DFT results

WC run on MoO2 (space group Pa-3) finished: magnetization M = 0.61 μ_B/atom
revTPSS run on TiRuFe2 (space group P4/mmm) (remark: not the ground state) finished: magnetization M = 1.30 μ_B/atom
r²SCAN run on La2FeCoO6 (space group R-3), -2.25% uniaxial strain along [0001], other dimensions held finished: magnetization M = 0.50 μ_B/atom
OFR2 run on ErCuO3 (space group R-3c) (remark: not the ground state) finished: magnetization M = 0.60 μ_B/atom
GGA-PBEsol run on MoAgCl₆ (space group R3̄), +2% uniaxial deformation along [11̄00], cell otherwise fixed finished: magnetization M = 0.12 μ_B/atom
AM05 run on UIr₂Si₂ (space group P4/nmm) (remark: not the ground state) finished: magnetization M = 0.19 μ_B/atom
GGA-PBEsol run on CsIrF₆ (space group R3̄m), -0.75% strain applied along the [0001] axis finished: magnetization M = 0.25 μ_B/atom
BEEF-vdW run on TaMnPt2 (space group I4/mmm) finished: magnetization M = 0.73 μ_B/atom
WC run on Ce₂AgAuSn₂ (space group P3m1) finished: magnetization M = 0.33 μ_B/atom
MGGAC run on Ti2Hf2O7 (space group C2/m) finished: magnetization M = 0.18 μ_B/atom
GGA-PBEsol run on KAgRuCl₆ (space group P312) finished: magnetization M = 0.22 μ_B/atom
GGA-PBEsol run on Co3GaGe2 (space group P6/mmm) finished: magnetization M = 0.11 μ_B/atom